Calculated properties

[rev-vdW-DF2//r²SCAN+rVV10] a-SiO₂ with F at an areal density of 4.1 × 10¹⁴ cm⁻², etch step (*O)SiF3 + H2O(g) → *OH + SiF3(OH)(g) (H2O breaking the last Si-O back bond; once the site has reacted with 2 HF), Si site with initial Si-F bond lengths of 1.56, 1.57 and 1.57 Å and Si-O of 1.60 Å, cleavage of the 1.60 Å bond, 1.45 nm² surface cell (remark: not checked against measurements; one patch of a glass that a learned potential made; one site of one small amorphous model; the surface is metastable, as it has a lower form): adsorption energy ΔE_ads of the unreacted species (more negative = more strongly bound) = -0.57 eV, ΣE(isolated products) − ΣE(isolated reactants) = 0.22 eV, adsorbed product complex energy with respect to the isolated reactants = -0.24 eV, energy required to desorb the volatile reaction product = 0.47 eV
[HSE06 ΔSCF on r²SCAN+rVV10 geometries] F–Si(100)(2×1) with one Si–F bond per dimer atom, C atom (bonded to 2 H, C and Al; one of 3 alike) of intact adsorbed AlEt3, at a coverage of 0.85/nm² (remark: its lab check passed, but had no case like this; at best metastable, as a reacted form is lower): C 1s core ionization energy (relative to the vacuum level of the surface with no adsorbate, calibrated using one experimental peak) = 288.30 eV
[HSE06 on r²SCAN geometries] amorphous In-Ga oxide (In:Ga = 3:1), In atom (bonded to 5 O; to 6 O without the defect; 2.55 Å from the defect) at an O vacancy holding two H (charge 0; as two H on metals; the missing O was bonded to 2 In and 2 Ga; nearest metals Ga at 1.8 Å, In at 2.3 Å, Ga at 2.5 Å, In at 2.6 Å and Ga at 3.5 Å) (remark: such values missed their lab check, which had only other elements; a learned potential made the glass; the sign means little, as η is near 1): nuclear quadrupole interaction constant C_Q(¹¹⁵In) = -230 MHz
[optB88-vdW//rev-vdW-DF2] reaction IrO(MeCp)* → Ir(MeCp)* + O* on Ir(100) (remark: this method puts whole depositions too far uphill; an adsorbate's ring lies on the surface, and has nearly left its metal): ΔE of reaction with adsorbates at infinite separation = -0.44 eV
[DFT-r2SCAN] alpha-aluminum fluoride, aluminum-site barium (remark: this charge state isn't settled): distance between Ba and its nearest neighbor F in the 0 charge state = 2.36 Å, displacement of Ba from the lattice site in charge state 0 = 0.77 Å, distance between Ba and its nearest neighbor F in the -1 charge state = 2.36 Å, displacement of Ba from the lattice site in charge state -1 = 0.49 Å
[DFT-HSE06] monoclinic ZrO2 (P21/c), Sc on Zr's site next to a vacancy of O, charge 0, spin 1/2, on the O site with 3 Zr at a mean 2.09 Å, about C1 symmetry, nucleus: Zr with 7 O at 2.06 to 2.27 Å, 3.4 Å from the atom with the most spin: Voronoi atomic spin population ρ = 0.007 electrons, atomic s spin population ρ_s (PAW sphere) = 0.002 electrons, d contribution to the site's PAW-sphere spin magnetisation = 0.005 electrons
[HISS] α-alumina, vacancy–lanthanum complex (V_O–La_Al), total spin moment of 0 μB in the +2 charge state and 1 μB in the +1 charge state, with a metastable structure in the +2 charge state (remark: such values missed their lab check): reorganization energy in charge state +2, from the optimized geometry of charge state +1 = 1.53 eV, Huang-Rhys parameter for charge state +2, from the relaxed geometry of charge state +1 = 30, effective phonon energy at charge +2, +2/+1 configuration coordinate = 42 meV, reorganization energy in charge state +1, from the optimized geometry of charge state +2 = 1.52 eV, Huang-Rhys parameter for charge state +1, from the relaxed geometry of charge state +2 = 30, effective phonon energy at charge +1, +2/+1 configuration coordinate = 43 meV
[DFT-HSE06] m-hafnium oxide, hafnium-site osmium, charge +2, spin 1, about C1 symmetry, nucleus: O with 1 Os at 2.09 Å, 3 Hf at 2.22 to 2.30 Å and 2 O at 2.38 to 2.39 Å, 2.09 Å from the atom with the most spin: p-orbital spin population in the atom's PAW sphere = -0.013 electrons
[r²SCAN+rVV10 with HSE06 band edges] greenockite (cadmium sulfide), cadmium-site lead (remark: a further charge may be stable): maximum stable charge state = 2 e, lowest stable defect charge state = 0.00 e
[r²SCAN+rVV10] a free-standing (11-20) film of 8 cation layers cut from hexagonal (P-3m1) La2O3, indexed on a 3.9 × 3.9 × 6.1 Å cell, with 4 H2O taken up on each face per 41 Å² cell (remark: not checked against measurements; some molecules are loosely bound and turn easily; sensitive to the arrangement of H): average bond length of 3-fold coordinated O at the surface with the higher vacuum level = 2.28 Å, average Bader charge of O bonded to 3 cations at the surface with the higher vacuum level = -1.32 e, average bond distance d_avg on the higher-vacuum-level face for OH coordinated by 1 cation = 2.43 Å, avg. Bader charge of 1-fold cation-coordinated OH on the slab face with higher E_vac = -0.73 e, average bond length of OH bonded to 2 cations on the surface with the higher vacuum level = 2.51 Å, average partial charge (Bader) on OH attached to 2 cations on the face where the vacuum level is higher = -0.74 e
[RPBE + harmonic transition-state theory on rescaled r²SCAN geometries and vibrations] Ru (ruthenium) (P6₃/mmc, No. 194), interstitial sulfur (Sᵢ) diffusion, fastest diffusion direction, in the (001) plane, p(H₂S) = p(H₂) = 1 bar, assuming a dilute solution and no compound formation (remark: not checked against measurements; the small cell strains the interstitial, raising its energy; the small cell strains the saddle, raising its energy): log₁₀ of the permeability Φ (atoms m⁻¹ s⁻¹) at 100 °C = -48.0, log₁₀ of the permeability Φ (atoms m⁻¹ s⁻¹) at 400 °C = -17.9, log₁₀ of the permeability Φ (atoms m⁻¹ s⁻¹) at 800 °C = -3.8
[HISS + transition-state theory with a kT/h prefactor] N-vacancy defect near the interface of pseudomorphically strained Al₀.₂₅Ga₀.₇₅N on GaN(0001), 4.2 Å into the GaN from interface 1, the Ga face, (0001), of GaN against Al0.25Ga0.75N, total charge +2, reaction: H in the N vacancy → the vacancy + H on a nearby anion (remark: one path at one site in one model; the products have a lower arrangement; not checked against measurements): log10 of the reverse-reaction rate per second with zero-point vibrational energy correction, 125 °C = 2.4, log10 of the reverse-reaction rate per second with zero-point vibrational energy correction, 400 °C = 6.9
[DD-r²SCAN] ordered Hf₀.₅Zr₀.₅O₂ (Pc, No. 7), vacancy–scandium complex (V_O–Sc_Hf), ordered alloy, lowest-energy configuration for each charge state (remark: not checked against measurements): Ω_rel at q = 0 = -0.4 Å3
[DFT-r2SCAN] H interstitial in 3:1:2 (In:Si:Zn) amorphous In-Si-Zn oxide, q = +1, O–H group with O–In = 2.07, 2.10 Å and H···O = 1.59 Å to the next O (remark: a learned potential made the glass; this method's wavenumbers just missed their lab check): harmonic ν(O-H) = 2974 cm-1, R_O-H = 1.002 Å, net charge on H by Bader partitioning = 0.64 e
[ωB97M-V/C-PCM//B3LYP-D4] aqueous cleavage of the Si-Sb bond of Si(OH)3-SbH2 (a cluster model of antimony-doped silicon) by HF, with 3 extra explicit water molecules and 1 M etchant, via an associative route (remark: this method missed its lab check): effective activation Gibbs energy at 25 °C (maximum rise above the lowest preceding minimum, reactants included) = 65.6 kJ/mol, log10 of the Eyring rate constant per bond (s⁻¹) at 25 °C and 1 M etchant = 1.3
[harmonic transition-state theory on RPBE//rev-vdW-DF2] H transfer from adsorbed (CH₃)₂NNH₂ to the surface, leaving adsorbed CH₃N(CH₂)NH₂, on Rh(111) already bearing 1.9 MeCp ligands per square nanometer, slab cell with a surface area of 1.57 nm² (remark: any barrier to entering the layer is left out; may be too fast, as any rise to the separated fragments isn't counted): log10 of the reactive sticking probability at 300 °C, assuming no blocking by the layer = -13.7
[DFT-r2SCAN] polar orthorhombic (Pca21) Hf0.5Zr0.5O2 with Y on 12.5% of the cation sites and compensating vacancies on 3.12% of the O sites, (001) film at -2% biaxial strain, one quasi-random Hf14Zr14Y4O62 cell, uniform polarization reversal with oxygen crossing the cation planes, through Pbcm (remark: not checked against measurements): activation barrier for ferroelectric switching = 156.6 meV per formula unit, ΔE(reversed − initial), same dopant site occupancy = 23.7 meV per formula unit, P_sp (half the switching charge along c) = 72.0 μC/cm2
[HSE06 at r²SCAN's lattice] ZrSiO4 (I41/amd), Al on Si's site next to interstitial H, charge 0, C1 symmetry, local vibrational mode: the 3rd highest of 4, a bend or wag of H across its bond to O, in a phonon gap (remark: its lab check passed, but had no case like this): ω_harm = 784 cm-1
[HSE06-D3(BJ)//r²SCAN+rVV10] otherwise H-passivated 4H-SiC(0001̄) surface with bilayer-high steps, reaction SiH2Cl* + H* → SiH2* + HCl(g) (elimination from an adsorbed fragment; the group's Cl leaves with the other site's H, and its Si atom bonds to that site) at an atom of a step's edge and a top atom bonded to it (Si-SiH2Cl and C-H), in-plane supercell area 2.62 nm² (remark: not checked against measurements): energy of reaction to the separated products = 3.08 eV, reaction energy, final state = products on the surface before desorption = 2.73 eV, E_des (product) = 0.35 eV
[PBE0-D3(BJ) on r²SCAN+rVV10 geometries] amorphous InGaZnO4, one Ar atom, at one cell's lowest site, centred 1.24 Å from the nearest atom of the undisturbed glass, closest contact Ar to O 2.67 Å (remark: not checked against measurements; a learned potential made the glass; bonds of the glass change): solution energy (relative to the free gas, negative if bound) = 1.43 eV
[ωB97M-V//ωB97X-D3(BJ) (ωB97X-V for some structures)] the gas-phase insertion RuCl2(CO)3 + SiCl2 → Ru(SiCl3)Cl(CO)3 (remark: this method missed its lab check on activation energies): enthalpy of the singlet transition state for step 2 of 2 relative to the separated reactants at 298 K = -213.8 kJ/mol
[DFT-PBEsol] supported Zn_5 cluster on bare c-TaN(100) with a distorted substrate, lowest-energy flat-lying configuration (remark: a soft, vacancy-free slab, unlike the real crystal): shortest Zn-Zn bond length in the cluster = 2.49 Å, nearest-neighbor distance to a surface N atom = 2.18 Å, net Bader charge of the cluster = -0.33 e, net spin magnetization of the cluster by Hirshfeld partitioning = 0.0 μ_B, adhesion energy of the cluster to the support, without cluster relaxation energy (positive = attractive) = 4.74 eV
[a collision-limit estimate on PBE0-D3(BJ)] gas-phase reaction Ru(CO)4(CNMe) → Ru(CO)4 + CNMe, CNMe: methyl isocyanide (remark: not checked against measurements): log10(k∞,max/s⁻¹) at 200 °C = 0.0, log10(k∞,max/s⁻¹) at 300 °C = 3.2, log10(k∞,max/s⁻¹) at 400 °C = 5.5
[harmonic transition-state theory on optB88-vdW//rev-vdW-DF2] cleavage of adsorbed cyclo[CH(SiI₂)CHCHCHCH] into adsorbed cyclopentadienyl and adsorbed SiI₂ on the Si-terminated Mo₅Si₃(110) surface (remark: the same calculation in rev-vdW-DF2 missed its lab check on barriers): base-10 logarithm of the forward reaction rate constant in s⁻¹ at 200 °C = 4.2, base-10 logarithm of the forward reaction rate constant in s⁻¹ at 300 °C = 5.8, base-10 logarithm of the forward reaction rate constant in s⁻¹ at 400 °C = 7.0, log10 of the reverse rate constant in s⁻¹ at 300 °C, per site at unit coverages = 7.1